AlN (wurtzite), Lu content 8.33% of cation sites, zero external stress, random alloy modelled by one Al$_{44}$Lu$_{4}$N$_{48}$ SQS by PBEsol -> static permittivity perpendicular to c (at fixed strain) 8.70, static permittivity along c (at fixed strain) 10.60
Zn-Si co-doped wurtzite GaN with 12.5% Zn and 12.5% Si on the cation sites, zero external stress, random alloy modelled by one Ga$_{36}$Zn$_{6}$Si$_{6}$N$_{48}$ SQS by r2SCAN+rVV10 (remark: not checked against measurements) -> static permittivity perpendicular to c (at fixed strain) 9.93, static permittivity along c (at fixed strain) 10.97
Al$_{0.67}$Sc$_{0.33}$N (wurtzite), Ga content 8.33% of cation sites, zero external stress, random alloy modelled by one Al$_{28}$Sc$_{16}$Ga$_{4}$N$_{48}$ SQS by HSE06 -> static permittivity perpendicular to c (at fixed strain) 9.37, static permittivity along c (at fixed strain) 12.86
wurtzite Al0.83Sc0.17N with Gd on 4.17% of the cation sites, stress-free, one quasi-random Al38Sc8Gd2N48 cell by HSE06 -> static permittivity perpendicular to c (at fixed strain) 8.90, static permittivity along c (at fixed strain) 11.20
wurtzite Al0.75Sc0.25N with Gd on 4.17% of the cation sites, stress-free, one quasi-random Al34Sc12Gd2N48 cell by LDA -> static permittivity perpendicular to c (at fixed strain) 9.83, static permittivity along c (at fixed strain) 13.12
wurtzite AlN with Ca on 8.33% of the cation sites and Ti on 8.33% of the cation sites, (0001) film at -2% biaxial strain, one quasi-random Al40Ca4Ti4N48 cell by r2SCAN+rVV10 (remark: not checked against measurements) -> static permittivity perpendicular to c (at fixed strain) 8.74, static permittivity along c (at fixed strain) 10.92
AlN (wurtzite), La content 16.7% of cation sites, (0001) epitaxial film, -2% biaxial strain, alloy modeled by one Al$_{40}$La$_{8}$N$_{48}$ SQS by r2SCAN (remark: not checked against measurements) -> static permittivity perpendicular to c (at fixed strain) 10.96, static permittivity along c (at fixed strain) 13.07
Ca-Hf co-doped wurtzite AlN with 12.5% Ca and 12.5% Hf on the cation sites, zero external stress, random alloy modelled by one Al$_{36}$Ca$_{6}$Hf$_{6}$N$_{48}$ SQS by r2SCAN -> static permittivity perpendicular to c (at fixed strain) 9.25, static permittivity along c (at fixed strain) 11.62
wurtzite GaN with Mg on 33.3% of the cation sites and Nb on 16.7% of the cation sites, stress-free, one quasi-random Ga24Mg16Nb8N48 cell by PBEsol (remark: not checked against measurements) -> static permittivity perpendicular to c (at fixed strain) 11.93, static permittivity along c (at fixed strain) 14.45
wurtzite GaN with Gd on 50% of the cation sites, stress-free, one quasi-random Ga24Gd24N48 cell by PBEsol (remark: not checked against measurements) -> static permittivity perpendicular to c (at fixed strain) 13.92, static permittivity along c (at fixed strain) 18.19
wurtzite Al0.67Sc0.33N with Ga on 8.33% of the cation sites, (0001) film at +1% biaxial strain, one quasi-random Al28Sc16Ga4N48 cell by PBEsol (remark: not checked against measurements) -> static permittivity perpendicular to c (at fixed strain) 10.29, static permittivity along c (at fixed strain) 15.13
Ca-Zr co-doped wurtzite AlN with 8.33% Ca and 8.33% Zr on the cation sites, (0001) epitaxial film, 0% biaxial strain, alloy modeled by one Al$_{40}$Ca$_{4}$Zr$_{4}$N$_{48}$ SQS by LDA (remark: not checked against measurements) -> static permittivity perpendicular to c (at fixed strain) 9.38, static permittivity along c (at fixed strain) 11.83
Mg-V co-doped wurtzite AlN with 16.7% Mg and 8.33% V on the cation sites, zero external stress, random alloy modelled by one Al$_{36}$Mg$_{8}$V$_{4}$N$_{48}$ SQS by LDA -> static permittivity perpendicular to c (at fixed strain) 9.68, static permittivity along c (at fixed strain) 11.61
AlN (wurtzite), Sc content 41.7% of cation sites, (0001) epitaxial film, -3% biaxial strain, alloy modeled by one Al$_{28}$Sc$_{20}$N$_{48}$ SQS by PBEsol (remark: not checked against measurements) -> static permittivity perpendicular to c (at fixed strain) 10.14, static permittivity along c (at fixed strain) 12.60
Al$_{0.67}$Sc$_{0.33}$N (wurtzite), La content 8.33% of cation sites, (0001) epitaxial film, +1% biaxial strain, alloy modeled by one Al$_{28}$Sc$_{16}$La$_{4}$N$_{48}$ SQS by LDA (remark: not checked against measurements) -> static permittivity perpendicular to c (at fixed strain) 11.81, static permittivity along c (at fixed strain) 16.71
wurtzite AlN with Be on 25% of the cation sites and Ge on 25% of the cation sites, stress-free, one quasi-random Al24Be12Ge12N48 cell by r2SCAN -> static permittivity perpendicular to c (at fixed strain) 9.21, static permittivity along c (at fixed strain) 10.31
wurtzite AlN with Mg on 8.33% of the cation sites and Ge on 8.33% of the cation sites, stress-free, one quasi-random Al40Mg4Ge4N48 cell by LDA -> static permittivity perpendicular to c (at fixed strain) 8.32, static permittivity along c (at fixed strain) 9.78
Sr-Hf co-doped wurtzite GaN with 4.17% Sr and 4.17% Hf on the cation sites, zero external stress, random alloy modelled by one Ga$_{44}$Sr$_{2}$Hf$_{2}$N$_{48}$ SQS by LDA (remark: not checked against measurements) -> static permittivity perpendicular to c (at fixed strain) 10.28, static permittivity along c (at fixed strain) 11.74
Ca-Hf co-doped wurtzite GaN with 25% Ca and 25% Hf on the cation sites, zero external stress, random alloy modelled by one Ga$_{24}$Ca$_{12}$Hf$_{12}$N$_{48}$ SQS by PBEsol (remark: not checked against measurements) -> static permittivity perpendicular to c (at fixed strain) 11.74, static permittivity along c (at fixed strain) 14.46
AlN (wurtzite), Sc content 50% of cation sites, (0001) epitaxial film, -3% biaxial strain, alloy modeled by one Al$_{24}$Sc$_{24}$N$_{48}$ SQS by r2SCAN+rVV10 (remark: not checked against measurements) -> static permittivity perpendicular to c (at fixed strain) 9.91, static permittivity along c (at fixed strain) 13.45
wurtzite AlN with Ca on 16.7% of the cation sites and Ti on 16.7% of the cation sites, (0001) film at 0% biaxial strain, one quasi-random Al32Ca8Ti8N48 cell by LDA (remark: not checked against measurements) -> static permittivity perpendicular to c (at fixed strain) 10.64, static permittivity along c (at fixed strain) 13.15
AlN (wurtzite), In content 8.33% of cation sites, (0001) epitaxial film, 0% biaxial strain, alloy modeled by one Al$_{44}$In$_{4}$N$_{48}$ SQS by r2SCAN+rVV10 (remark: not checked against measurements) -> static permittivity perpendicular to c (at fixed strain) 8.07, static permittivity along c (at fixed strain) 9.46
GaN (wurtzite), In content 33.3% of cation sites, (0001) epitaxial film, 0% biaxial strain, alloy modeled by one Ga$_{32}$In$_{16}$N$_{48}$ SQS by LDA (remark: not checked against measurements) -> static permittivity perpendicular to c (at fixed strain) 11.00, static permittivity along c (at fixed strain) 12.15
wurtzite Zn$_{0.67}$Mg$_{0.33}$O with 2.08% uncompensated vacancies on the oxygen sublattice, zero external stress, random alloy modelled by one Zn$_{32}$Mg$_{16}$O$_{47}$ SQS by HSE06 (remark: not checked against measurements) -> static permittivity perpendicular to c (at fixed strain) 7.51, static permittivity along c (at fixed strain) 8.49